r2SCAN on r2SCAN+rVV10 geometries run on bare Si(100), with buckled dimers (p(2×2)), Si atom (in Cl3Si; bonded to 3 Cl, and to Si of the surface) of the adsorbed product of the step SiCl3* → SiCl2* + Cl* (earlier: Si2Cl6 dissociates at its bond to SiCl3; SiCl3 = trichlorosilyl), coverage 0.85 per nm² (remark: the product may have lower forms) finished: ground-state QTAIM charge of Si = 1.94 e, final-state partial charge on Si from Bader analysis, including the charge of the core hole = 1.32 e, extra electrons in the adsorbate's Bader volumes with the core hole relative to the ground state (overestimate of charge transfer) = 0.59
r2SCAN on r2SCAN+rVV10 geometries run on bare Mo(110), Si atom (bonded to O and 3 C) of intact adsorbed SiMe3(OH), coverage 0.89 per nm² (remark: the hole is probably overscreened in this small cell) finished: final-state partial charge on Si from Bader analysis, including the charge of the core hole = 2.17 e, extra electrons in the adsorbate's Bader volumes with the core hole relative to the ground state (overestimate of charge transfer) = 0.37
r2SCAN on r2SCAN+rVV10 geometries run on (100)-oriented Si0.5Ge0.5 in the 2×1 dimer reconstruction with one chemisorbed Cl at every dimer atom, surface Si atom (bonded to Cl, Si and Ge, and to 2 F of the adsorbate; 1.7 Å below the adsorbate-free surface's top heavy atom) beside reacted XeF2 (split into Xe (with no bond to the surface), F (on Ge and Si) and F (on Si)), surface coverage 0.82 nm⁻² (remark: one random arrangement of the alloy; other products may be lower) finished: ground-state QTAIM charge of Si = 2.08 e, final-state partial charge on Si from Bader analysis, including the charge of the core hole = 1.36 e
r2SCAN on r2SCAN+rVV10 geometries run on hydroxylated anatase TiO2(001), with 4.7 terminal OH per nm², Si atom (bonded to C and 3 Cl, and to O of the surface) of intact adsorbed Si(nPr)Cl3, coverage 0.78 per nm² (remark: the real surface's full reconstruction is left out) finished: ground-state QTAIM charge of Si = 2.87 e, final-state partial charge on Si from Bader analysis, including the charge of the core hole = 2.20 e, extra electrons in the adsorbate's Bader volumes with the core hole relative to the ground state (overestimate of charge transfer) = 0.31
r2SCAN on r2SCAN+rVV10 geometries run on Al2O3(1-102) (α phase, clean surface), Si atom (bonded to 3 C and Cl) of intact adsorbed SiMe3Cl, surface coverage 0.82 nm⁻² (remark: at best metastable, as a reacted form is lower) finished: ground-state QTAIM charge of Si = 2.79 e, final-state partial charge on Si from Bader analysis, including the charge of the core hole = 1.82 e, extra electrons in the adsorbate's Bader volumes with the core hole relative to the ground state (overestimate of charge transfer) = 0.10
r2SCAN meta-GGA run on β-silicon nitride [P6_3/m, #176], pair made of substitutional Ti on the Si site and substitutional B on the Si site, charge state -1 finished: Bader charge on a single Si atom at 3.1 Å from the defect centre = 3.08 e, Bader charge on a single Si atom at 3.2 Å from the defect centre = 3.08 e, average Bader charge of 2 Si atoms 3.4 Å from the defect center = 3.09 e, Bader charge on a single N atom at 3.6 Å from the defect centre = -2.32 e, average Bader charge of 2 Si atoms 4.2 Å from the defect center = 3.08 e
r2SCAN on r2SCAN+rVV10 geometries run on bare (10-10) facet of hexagonal wurtzite ZnO, Si atom (in Cl2Si; bonded to 2 Cl, and to 2 O of the surface) of the adsorbed product of the step SiCl3* → SiCl2* + Cl* (earlier: Si2Cl6 dissociates at its bond to SiCl3; SiCl3 = trichlorosilyl), surface coverage 0.75 nm⁻² (remark: the product may have lower forms) finished: ground-state QTAIM charge of Si = 3.04 e, final-state partial charge on Si from Bader analysis, including the charge of the core hole = 2.84 e, extra electrons in the adsorbate's Bader volumes with the core hole relative to the ground state (overestimate of charge transfer) = 0.47
r2SCAN on r2SCAN+rVV10 geometries run on α-cristobalite SiO2(101) with 4.9 F per nm², surface Si atom (bonded to 3 O, and to N of the adsorbate; 1.8 Å below the adsorbate-free surface's top heavy atom) beside reacted Zr(NMe2)4 (split into C6H18FN3Zr (with F from the slab, on O and Si) and C2H6N (on Si)), coverage 0.61 per nm² (remark: other products may be lower) finished: ground-state QTAIM charge of Si = 3.19 e, final-state partial charge on Si from Bader analysis, including the charge of the core hole = 3.38 e